Simulation summary

Within r2SCAN on r2SCAN+rVV10 geometries, a surface Mo atom (bonded to 10 Mo, and to Ti and Br of the adsorbate; 0.1 Å below the adsorbate-free surface's top heavy atom; one of 2 alike) beside intact adsorbed TiBr4 on bare Mo(110) (coverage 0.89 per nm²) (remark: partly dissociated, with a bond stretched by over 18%; at best metastable, as a reacted form is lower) is found to have a Bader charge of Mo (ground state) of -0.04 e and a Bader charge of Mo (with the core hole, counting its charge) of -0.48 e.